Relaxed structures from a DFT study of In on P's site near the interface of Al2O3 on In-terminated InP(001)

They can include metastable forms and reference structures, such as a clean host or a free molecule. Learned potentials proposed many of the starting structures, and made any amorphous part.

A periodic cell (Al58H2In57O98P47, charge +3, net moment 1 μB), relaxed in r2SCAN:
262
Lattice="11.8136 0 0 0 11.8136 0 0.3338 0.4991 31.6408" pbc="T T T"
In 11.533 7.146 0.045
In 0.497 0.049 0.076
O 7.858 10.902 0.083
In 2.804 3.035 0.268
In 5.985 0.026 0.455
In 3.015 9.093 1.036
In 8.883 9.36 0.962
In 11.315 4.553 1.261
P 4.491 4.709 1.464
P 7.462 1.798 1.597
P 7.42 7.442 1.703
P 1.597 1.538 1.906
P 1.406 7.465 1.936
P 10.675 10.808 1.9
P 4.627 10.58 2.116
In 5.926 3.294 3.061
In 8.982 0.347 3.197
In 3.159 5.996 3.236
In 6.077 8.942 3.413
In 0.102 9.194 3.397
In 3.087 0.26 3.506
In 0.212 2.926 3.518
In 8.752 6.333 3.527
P 4.663 1.786 4.731
P 7.447 4.576 4.712
P 7.58 10.562 4.68
P 1.655 4.597 4.755
P 4.491 7.535 4.775
P 10.483 7.612 4.788
P 10.361 1.677 4.869
P 1.629 10.541 4.885
In 6.077 0.208 6.205
In 0.097 0.192 6.326
In 3.137 3.146 6.287
In 8.933 3.198 6.325
In 0.16 6.085 6.252
In 6.008 6.089 6.273
In 3.087 9.042 6.332
In 8.979 9.115 6.28
P 1.604 1.7 7.706
P 7.487 1.674 7.733
P 4.56 4.633 7.747
P 10.456 4.665 7.707
P 1.583 7.574 7.734
P 7.487 7.61 7.68
P 4.579 10.573 7.685
P 10.444 10.536 7.763
In 3.075 0.206 9.198
In 8.97 0.218 9.239
In 0.113 3.168 9.204
In 6.024 3.151 9.239
In 3.066 6.106 9.219
In 8.983 6.155 9.191
In 0.1 9.043 9.238
In 6.015 9.083 9.2
P 7.521 4.661 10.632
P 4.552 7.58 10.643
P 1.569 10.558 10.642
P 4.522 1.692 10.669
P 10.46 1.696 10.664
P 1.562 4.663 10.658
P 10.439 7.584 10.698
P 7.485 10.546 10.66
In 6.034 0.237 12.144
In 3.031 3.185 12.126
In 8.993 3.202 12.134
In 6.059 6.129 12.139
In 3.013 9.026 12.084
In 11.911 0.202 12.173
In 11.913 6.101 12.202
In 8.939 9.066 12.16
P 4.509 10.506 13.47
P 7.512 1.747 13.577
P 1.534 1.76 13.598
P 4.567 4.629 13.553
P 1.55 7.629 13.635
P 7.509 7.574 13.648
P 10.386 10.556 13.606
P 10.431 4.635 13.671
In 3.062 12.012 14.889
In 3.116 6.131 14.987
In 6.018 9.154 15.003
In 8.949 0.269 15.094
In 5.997 3.16 15.089
In 11.73 8.99 15.128
In 11.81 3.11 15.197
In 9.014 6.134 15.201
P 1.411 10.724 16.326
P 4.727 1.365 16.41
P 1.773 4.524 16.437
P 4.597 7.602 16.483
P 7.325 10.732 16.485
P 7.484 4.564 16.624
P 10.428 1.586 16.717
P 10.559 7.429 16.761
In 2.936 9.151 17.493
In 3.103 2.721 17.64
In 8.869 9.073 17.556
In 6.354 6.407 17.921
In 0.395 0.326 18.223
In 8.847 2.958 18.182
O 1.482 7.884 18.346
In 1.319 5.872 18.453
In 6.041 12.095 18.466
O 7.291 8.088 18.58
O 1.48 2.015 18.796
O 7.727 1.392 19.156
O 4.383 3.308 19.157
O 2.491 10.159 19.317
H 9.557 4 19.358
O 8.525 10.246 19.367
O 3.207 5.948 19.683
O 4.251 0.67 19.753
Al 1.146 8.819 19.791
O 5.516 10.208 19.754
O 5.933 5.873 19.933
Al 7.05 9.284 19.87
O 11.263 9.322 19.918
O 0.658 4.595 19.959
Al 4.517 4.812 19.987
O 11.481 11.766 20.125
Al 1.066 2.898 20.258
Al 10.006 10.669 20.3
Al 3.847 10.828 20.287
Al 4.319 2.22 20.742
O 11.908 7.115 20.771
Al 7.891 1.434 20.957
O 11.349 2.469 21.026
O 6.18 2.191 21.135
O 2.323 8.38 21.089
O 2.538 2.92 21.238
Al 3.015 6.819 21.194
O 9.456 0.482 21.341
Al 0.389 5.558 21.405
O 7.084 8.252 21.361
Al 6.132 6.729 21.511
Al 10.895 8.399 21.515
O 4.678 4.041 21.582
O 8.452 3.079 21.708
O 9.512 9.625 21.652
Al 11.298 0.786 21.767
O 3.124 10.695 21.993
Al 10.182 3.289 22.114
Al 6.635 3.688 22.118
O 4.48 6.888 22.142
O 2.066 5.649 22.176
O 7.229 11.983 22.161
O 4.204 1.222 22.364
O 10.833 4.936 22.35
O 6.854 5.455 22.529
O 1.152 0.921 22.558
Al 3.006 4.06 22.593
O 9.781 7.427 22.612
O 0.303 9.176 22.617
Al 2.126 9.297 22.608
Al 8.381 8.61 22.651
Al 5.878 1.101 22.817
Al 8.871 11.546 23.008
Al 2.785 12.173 22.99
O 10.759 11.548 23.265
O 10.867 2.405 23.493
O 6.418 2.714 23.591
Al 10.152 6.044 23.607
O 1.531 3.74 23.761
O 2.808 8.11 23.781
Al 0.915 2.08 23.927
O 4.06 4.73 23.895
O 8.432 10.017 23.853
Al 3.723 6.549 23.964
O 7.517 7.722 23.998
Al 11.725 10.286 23.952
O 8.716 1.132 24.208
Al 7.122 6.033 24.223
O 1.726 10.35 24.262
O 8.848 5.217 24.443
O 6.04 0.48 24.619
O 2.711 1.233 24.554
O 11.62 6.375 24.581
Al 7.216 1.781 24.829
Al 1.096 5.124 24.844
O 5.23 6.833 24.844
Al 10.197 1.677 25.088
Al 2.307 8.969 25.247
Al 8.068 8.975 25.241
O 11.977 1.485 25.406
Al 4.956 4.544 25.389
O 6.695 4.784 25.425
O 2.512 5.983 25.396
O 10.918 9.578 25.353
O 6.257 9.579 25.559
O 9.356 7.63 25.737
Al 11.272 7.776 25.842
Al 8.417 4.164 25.88
Al 3.663 1.379 26.031
Al 5.305 8.178 25.995
O 10.091 3.329 26.055
Al 6.026 11.251 26.055
O 4.559 2.956 26.152
O 7.716 2.533 26.31
O 0.967 4.292 26.441
O 1.144 8.324 26.399
O 3.635 8.719 26.371
O 9.668 0.509 26.551
O 8.471 9.774 26.831
Al 10.176 10.533 26.771
O 4.519 11.804 26.766
Al 0.76 0.978 26.922
O 4.384 5.315 27.007
Al 2.518 5.084 27.144
O 12.043 11.189 27.149
Al 11.373 3.596 27.232
O 10.994 6.534 27.19
Al 9.237 6.689 27.204
O 6.423 7.501 27.246
O 2.376 1.426 27.293
O 8.537 5.098 27.423
O 6.891 12.074 27.449
Al 8.332 1.318 27.596
Al 2.518 8.047 27.729
Al 4.703 3.625 27.903
O 11.588 2 28.049
O 1.82 6.408 28.142
Al 5.408 6.356 28.244
Al 7.502 8.921 28.16
O 10.716 9.479 28.262
O 2.968 3.776 28.412
Al 5.307 12.106 28.529
O 4.82 2.047 28.64
Al 11.966 6.161 28.57
O 4.044 7.53 28.588
O 8.722 7.539 28.606
O 5.932 9.758 28.591
Al 0.394 10.296 28.618
O 5.997 4.677 28.678
Al 3.022 1.85 28.929
O 8.283 2.767 28.898
Al 7.72 4.437 28.85
O 11.613 4.434 28.851
O 1.942 9.456 28.862
O 9.16 0.475 29.123
Al 10.793 1.049 29.326
O 3.612 11.895 29.353
Al 9.865 8.563 29.524
Al 5.099 8.57 29.554
O 8.347 9.635 29.637
O 11.336 7.234 29.761
O 11.866 11.575 29.837
O 6.083 7.138 29.914
Al 2.942 10.454 29.986
Al 7.966 11.276 29.968
O 6.376 12.078 30.041
Al 0.511 3.359 30.097
O 1.727 2.061 30.179
O 10.865 2.333 30.631
O 8.082 4.857 30.572
O 4.128 9.361 30.738
H 4.361 2.733 30.956
In 8.781 2.849 30.966
O 10.406 8.98 31.192
O 1.169 4.424 31.369
O 2.071 10.738 31.488
In 6.751 6.18 31.589

A periodic cell (Al58H2In57O98P47, charge +3, net moment 1 μB), relaxed in r2SCAN:
262
Lattice="11.8136 0 0 0 11.8136 0 0.3338 0.4991 31.6408" pbc="T T T"
In 0.509 0.006 0.065
O 7.872 10.896 0.089
In 2.756 3.12 0.274
In 5.996 11.787 0.494
In 8.926 9.357 0.946
In 3.048 8.952 1.081
In 11.339 4.933 1.326
P 4.533 4.697 1.489
P 7.457 1.757 1.613
P 7.468 7.44 1.654
P 1.667 1.483 1.852
P 1.332 7.298 1.854
P 10.72 10.783 1.92
P 4.614 10.511 2.118
In 5.984 3.287 3.091
In 9.026 0.343 3.213
In 9.013 6.181 3.235
In 3.263 5.94 3.3
In 0.236 2.977 3.366
In 6.15 8.897 3.39
In 0.136 9.119 3.389
In 3.115 0.242 3.511
P 7.571 4.61 4.625
P 4.699 1.763 4.729
P 1.696 4.563 4.747
P 7.615 10.543 4.664
P 10.448 1.699 4.815
P 4.553 7.536 4.781
P 10.502 7.553 4.753
P 1.663 10.497 4.859
In 6.117 0.187 6.203
In 0.197 6.064 6.235
In 6.109 6.064 6.223
In 9.02 9.07 6.242
In 0.13 0.18 6.282
In 3.178 3.132 6.289
In 8.982 3.188 6.267
In 3.127 9.031 6.335
P 1.634 1.676 7.69
P 7.54 1.669 7.704
P 4.63 4.629 7.713
P 10.488 4.642 7.695
P 1.624 7.55 7.723
P 7.529 7.593 7.674
P 10.479 10.515 7.722
P 4.617 10.559 7.691
In 3.101 0.194 9.194
In 9.008 0.193 9.21
In 0.142 3.145 9.193
In 6.067 3.137 9.217
In 3.119 6.084 9.202
In 9.013 6.128 9.185
In 0.135 9.034 9.211
In 6.052 9.059 9.199
P 1.597 4.647 10.642
P 7.535 4.652 10.638
P 1.591 10.545 10.639
P 4.556 1.686 10.652
P 10.486 1.669 10.658
P 4.582 7.565 10.651
P 10.473 7.573 10.675
P 7.522 10.531 10.655
In 6.056 0.223 12.13
In 3.058 3.168 12.12
In 9.009 3.178 12.119
In 3.038 9.019 12.085
In 8.977 9.042 12.149
In 6.064 6.105 12.168
In 11.938 6.093 12.181
In 11.932 11.996 12.182
P 4.527 10.508 13.475
P 1.557 1.748 13.597
P 7.519 1.739 13.573
P 4.544 4.624 13.588
P 10.459 4.611 13.645
P 1.575 7.608 13.632
P 10.409 10.521 13.626
P 7.553 7.554 13.655
In 3.084 12.019 14.908
In 6.036 9.133 14.984
In 8.96 0.258 15.079
In 5.993 3.142 15.089
In 3.056 6.086 15.057
In 11.812 8.99 15.138
In 11.877 3.144 15.196
In 9.004 6.041 15.187
P 1.455 10.712 16.359
P 4.658 1.448 16.456
P 4.638 7.561 16.451
P 7.308 10.746 16.466
P 7.472 4.544 16.644
P 1.6 4.668 16.58
P 10.429 1.609 16.675
P 10.52 7.424 16.75
In 2.999 9.097 17.469
In 8.834 9.092 17.55
In 3.039 2.889 17.658
In 6.346 6.393 17.958
In 0.356 0.374 18.182
In 8.851 2.944 18.183
O 1.486 7.942 18.344
In 0.513 6.133 18.434
In 6.014 0.327 18.461
O 7.293 8.085 18.592
O 1.48 2.007 18.788
O 7.72 1.399 19.163
O 4.397 3.301 19.168
H 9.602 4.003 19.325
O 2.605 10.163 19.301
O 8.552 10.244 19.352
O 3.281 5.967 19.665
Al 1.248 8.988 19.722
O 4.27 0.674 19.777
O 5.564 10.23 19.78
O 0.629 4.584 19.904
Al 7.075 9.284 19.888
O 11.343 9.334 19.936
Al 4.52 4.817 19.99
O 5.995 5.82 19.963
O 11.476 11.776 20.102
Al 1.053 2.907 20.23
Al 10.027 10.654 20.3
Al 3.908 10.839 20.316
O 11.695 6.958 20.621
Al 4.303 2.226 20.749
Al 7.875 1.428 20.967
O 11.342 2.462 21.022
Al 3 6.802 21.132
O 2.213 8.335 21.079
O 6.166 2.18 21.155
O 2.516 2.925 21.232
O 9.443 0.46 21.34
Al 0.369 5.497 21.381
O 7.079 8.238 21.369
Al 6.114 6.721 21.522
Al 10.895 8.337 21.463
O 4.667 4.029 21.595
O 9.513 9.553 21.597
O 8.44 3.072 21.708
Al 11.295 0.78 21.759
O 3.111 10.659 21.992
Al 10.169 3.272 22.112
Al 6.607 3.688 22.125
O 2.029 5.651 22.145
O 4.451 6.901 22.138
O 7.219 11.988 22.189
O 4.181 1.2 22.376
O 10.836 4.901 22.382
O 1.146 0.911 22.56
Al 2.985 4.071 22.579
O 6.826 5.451 22.555
O 9.783 7.396 22.622
Al 8.394 8.582 22.644
O 0.27 9.084 22.628
Al 2.092 9.259 22.6
Al 5.857 1.104 22.83
Al 8.86 11.557 23.02
Al 2.767 12.138 23.008
O 10.752 11.513 23.234
O 10.849 2.379 23.483
O 6.403 2.713 23.606
Al 10.143 6.018 23.621
O 1.523 3.737 23.767
O 2.789 8.099 23.782
O 8.445 10.003 23.833
Al 0.898 2.078 23.915
O 4.037 4.735 23.896
Al 3.722 6.555 23.947
Al 11.688 10.234 23.926
O 7.515 7.718 24.004
O 8.709 1.132 24.224
Al 7.103 6.033 24.239
O 1.689 10.329 24.233
O 8.825 5.211 24.456
O 2.701 1.189 24.582
O 11.594 6.356 24.62
O 6.02 0.482 24.653
Al 7.203 1.779 24.841
O 5.22 6.844 24.843
Al 1.083 5.115 24.859
Al 10.184 1.704 25.103
Al 2.284 8.967 25.235
Al 8.057 8.971 25.232
O 10.89 9.558 25.346
O 11.963 1.522 25.405
Al 4.932 4.527 25.392
O 6.67 4.785 25.444
O 2.495 5.981 25.411
O 6.243 9.585 25.562
O 9.337 7.618 25.767
Al 8.395 4.17 25.895
Al 11.248 7.762 25.863
Al 5.291 8.183 25.994
Al 3.646 1.359 26.06
O 10.075 3.35 26.07
Al 6.013 11.251 26.09
O 4.544 2.938 26.166
O 7.705 2.532 26.322
O 1.128 8.325 26.401
O 3.615 8.725 26.364
O 0.945 4.293 26.46
O 9.654 0.514 26.555
Al 10.149 10.541 26.737
O 8.448 9.78 26.821
O 4.501 11.787 26.819
Al 0.742 1.012 26.916
O 4.367 5.307 27.008
O 12.058 11.202 27.069
Al 2.494 5.079 27.153
Al 9.226 6.687 27.236
O 2.359 1.419 27.326
Al 11.347 3.628 27.267
O 10.984 6.556 27.256
O 6.41 7.505 27.253
O 8.52 5.098 27.444
O 6.876 12.077 27.486
Al 8.321 1.319 27.611
Al 2.503 8.018 27.701
Al 4.683 3.611 27.911
O 11.555 2.015 28.041
Al 5.393 6.342 28.237
O 1.803 6.403 28.16
Al 7.482 8.926 28.156
O 10.706 9.514 28.221
O 2.949 3.776 28.407
Al 0.393 10.33 28.533
Al 11.956 6.199 28.649
O 4.027 7.527 28.577
O 8.729 7.553 28.634
O 5.9 9.758 28.592
Al 5.276 12.1 28.57
O 4.774 2.031 28.669
O 5.98 4.662 28.676
O 8.261 2.754 28.914
Al 7.699 4.422 28.862
O 11.583 4.463 28.901
O 1.891 9.413 28.876
Al 2.969 1.893 28.962
O 9.166 0.473 29.134
Al 10.793 1.073 29.333
Al 5.086 8.555 29.547
Al 9.865 8.624 29.509
O 3.539 11.897 29.456
O 8.318 9.646 29.624
O 11.421 7.333 29.849
O 11.925 11.61 29.775
O 6.06 7.122 29.908
Al 2.906 10.403 29.995
Al 7.963 11.287 29.975
O 6.355 12.063 30.071
O 1.67 2.124 30.211
Al 0.439 3.417 30.201
O 8.065 4.847 30.577
O 10.828 2.332 30.653
O 4.104 9.332 30.744
H 4.259 3.014 30.789
In 8.754 2.844 30.99
O 10.495 9.259 31.065
In 0.524 8.448 31.341
O 1.074 4.511 31.456
O 1.855 10.407 31.462
In 6.764 6.195 31.59

A periodic cell (Al58H2In57O98P47, charge +4), relaxed in r2SCAN:
262
Lattice="11.8136 0 0 0 11.8136 0 0.3338 0.4991 31.6408" pbc="T T T"
H 4.275 1.533 0.094
In 11.295 7.003 0.15
O 7.719 10.954 0.14
In 2.69 2.784 0.337
In 0.252 11.578 0.296
In 5.731 0.239 0.369
In 8.65 9.303 0.892
In 3.01 9.046 1
P 4.403 4.545 1.347
In 11.123 4.547 1.432
P 7.476 1.768 1.599
P 7.308 7.338 1.71
P 1.395 7.406 1.865
P 1.435 1.351 1.958
P 10.491 10.572 2.021
P 4.646 10.515 2.075
In 5.903 3.223 3.009
In 3.062 5.886 3.138
In 8.894 0.29 3.212
In 8.785 6.197 3.409
In 5.998 8.86 3.413
In 0.11 9.024 3.419
In 3.063 0.115 3.465
In 0.088 2.846 3.508
P 4.621 1.696 4.677
P 1.621 4.473 4.722
P 7.424 4.506 4.672
P 4.43 7.391 4.732
P 7.523 10.464 4.684
P 10.442 7.484 4.786
P 10.314 1.553 4.904
P 1.597 10.436 4.887
In 6.026 0.127 6.171
In 3.122 3.053 6.244
In 0.141 5.965 6.216
In 5.987 6.001 6.225
In 8.952 9.021 6.245
In 8.883 3.112 6.294
In 3.056 8.914 6.295
In 0.076 11.901 6.321
P 1.59 1.614 7.688
P 7.441 1.587 7.717
P 4.544 4.54 7.721
P 10.427 4.567 7.688
P 1.549 7.464 7.722
P 7.459 7.521 7.658
P 4.54 10.471 7.655
P 10.416 10.432 7.756
In 0.098 3.085 9.17
In 6 3.067 9.218
In 3.053 6.009 9.185
In 8.967 6.073 9.153
In 11.894 8.944 9.215
In 5.996 9.002 9.161
In 3.057 11.927 9.167
In 8.946 11.951 9.2
P 10.441 1.619 10.635
P 1.548 4.576 10.647
P 7.506 4.585 10.608
P 4.53 7.503 10.615
P 1.55 10.47 10.62
P 7.456 10.473 10.637
P 4.498 1.607 10.655
P 10.415 7.496 10.691
In 3.017 3.099 12.118
In 8.992 3.135 12.106
In 6.055 6.064 12.099
In 3.006 8.949 12.06
In 8.919 9 12.131
In 11.904 11.946 12.134
In 6.021 11.977 12.129
In 11.905 6.021 12.184
P 7.497 1.695 13.549
P 4.57 4.567 13.52
P 4.491 10.436 13.461
P 1.52 1.675 13.591
P 7.472 7.53 13.631
P 1.543 7.558 13.622
P 10.344 10.524 13.567
P 10.43 4.559 13.665
In 3.05 11.934 14.905
In 3.141 6.073 14.968
In 5.987 9.097 15.023
In 8.974 0.276 15.108
In 6.016 3.131 15.075
In 11.712 8.96 15.061
In 11.748 2.965 15.21
In 8.979 6.06 15.16
P 1.828 4.37 16.349
P 1.377 10.644 16.322
P 4.769 1.3 16.37
P 7.286 10.739 16.448
P 4.573 7.546 16.524
P 7.494 4.53 16.628
P 10.478 7.463 16.673
P 10.498 1.432 16.77
In 2.894 9.085 17.552
In 8.877 9.126 17.584
In 3.169 2.619 17.681
In 6.418 6.412 17.93
In 8.953 2.904 18.144
O 1.413 7.758 18.339
In 1.558 5.704 18.365
In 6.106 0.306 18.48
O 7.308 8.122 18.597
In 0.955 11.748 18.596
O 1.553 1.927 18.856
O 7.755 1.425 19.167
O 4.411 3.36 19.15
O 2.654 10.422 19.168
H 9.586 4.014 19.304
O 8.53 10.305 19.36
O 4.337 0.767 19.743
O 3.287 5.999 19.654
Al 0.799 8.365 19.838
O 5.579 10.277 19.778
O 0.715 4.603 19.929
O 5.999 5.899 19.943
Al 7.079 9.322 19.891
O 11.128 9.273 19.891
Al 4.582 4.849 19.99
Al 1.098 2.888 20.266
Al 9.993 10.737 20.327
Al 3.944 10.932 20.287
O 11.57 11.694 20.265
Al 4.365 2.281 20.772
O 11.777 7.109 20.822
O 2.229 8.403 20.947
Al 7.912 1.49 20.968
O 11.371 2.497 21.023
O 6.213 2.257 21.154
O 2.571 2.957 21.247
Al 3.044 6.885 21.16
O 9.483 0.535 21.325
Al 0.401 5.541 21.389
O 7.087 8.303 21.38
Al 6.158 6.77 21.517
O 4.698 4.09 21.586
Al 10.782 8.46 21.592
O 8.481 3.13 21.716
O 9.456 9.704 21.681
Al 11.321 0.83 21.822
O 3.126 10.722 21.929
Al 10.207 3.32 22.121
Al 6.684 3.74 22.143
O 2.076 5.704 22.108
O 4.496 6.965 22.101
O 7.258 12.042 22.173
O 10.84 4.975 22.346
O 4.235 1.213 22.359
O 6.873 5.512 22.548
Al 2.088 9.341 22.501
O 1.182 0.972 22.569
Al 3.018 4.124 22.586
O 9.722 7.476 22.645
O 0.266 9.213 22.6
Al 8.331 8.685 22.703
Al 5.905 1.149 22.847
Al 2.798 0.363 23.005
Al 8.883 11.604 23.033
O 10.763 11.592 23.273
O 10.898 2.434 23.487
O 6.44 2.77 23.608
Al 10.161 6.088 23.613
O 1.538 3.815 23.747
O 2.781 8.159 23.683
Al 0.964 2.133 23.942
O 4.068 4.804 23.878
O 8.435 10.085 23.888
Al 3.724 6.62 23.962
O 7.509 7.794 24.041
Al 11.738 10.342 23.954
O 8.741 1.197 24.226
Al 7.138 6.101 24.245
O 1.752 10.422 24.18
O 8.864 5.271 24.449
O 2.735 1.302 24.543
O 6.061 0.54 24.627
O 11.628 6.44 24.566
O 5.238 6.91 24.815
Al 7.238 1.842 24.859
Al 1.1 5.19 24.851
Al 10.222 1.75 25.118
Al 2.325 9.025 25.171
Al 8.083 9.045 25.284
O 12.005 1.538 25.41
Al 4.982 4.61 25.366
O 6.717 4.85 25.434
O 2.518 6.071 25.363
O 10.94 9.656 25.363
O 6.279 9.658 25.565
O 9.379 7.701 25.747
Al 11.289 7.844 25.844
Al 8.454 4.232 25.898
Al 3.682 1.461 26.023
Al 5.332 8.248 25.981
O 4.604 3.019 26.13
O 10.142 3.405 26.073
Al 6.037 11.319 26.073
O 7.758 2.609 26.321
O 1.169 8.405 26.343
O 3.652 8.801 26.292
O 0.993 4.374 26.445
O 9.698 0.589 26.583
Al 10.204 10.61 26.797
O 4.529 11.895 26.772
Al 0.777 1.054 26.939
O 8.503 9.855 26.852
O 4.422 5.406 26.958
Al 2.55 5.187 27.131
O 11.025 6.608 27.196
Al 9.265 6.764 27.221
O 6.476 7.562 27.207
O 12.062 11.268 27.176
O 2.392 1.531 27.28
Al 11.416 3.679 27.275
O 8.577 5.166 27.435
O 6.901 12.171 27.429
Al 8.354 1.384 27.625
Al 2.541 8.153 27.688
Al 4.746 3.722 27.867
O 11.632 2.072 28.082
O 1.842 6.515 28.115
Al 5.446 6.437 28.206
Al 7.535 9 28.176
O 3.023 3.886 28.344
O 10.74 9.565 28.289
O 4.081 7.624 28.508
Al 5.31 12.226 28.521
O 6.033 4.76 28.645
Al 12 6.254 28.588
O 8.742 7.62 28.615
O 5.962 9.811 28.56
Al 0.423 10.371 28.644
O 4.844 2.171 28.67
O 1.985 9.559 28.824
Al 3.047 1.991 28.895
O 8.31 2.824 28.899
Al 7.748 4.493 28.852
O 11.673 4.519 28.892
O 9.175 0.536 29.173
O 3.602 12.017 29.344
Al 10.813 1.127 29.353
Al 5.109 8.644 29.522
Al 9.889 8.633 29.542
O 8.362 9.715 29.663
O 11.347 7.319 29.768
O 6.072 7.192 29.892
O 11.912 11.668 29.871
Al 2.957 10.562 29.982
Al 7.948 11.351 30.023
O 6.374 12.154 29.992
Al 0.496 3.472 30.219
O 1.933 2.386 30.253
O 8.07 4.881 30.582
O 10.879 2.389 30.651
O 4.147 9.449 30.696
In 8.775 2.871 30.982
O 10.357 9.011 31.232
O 2.078 10.754 31.494
O 1.01 4.47 31.58
In 6.669 6.155 31.552
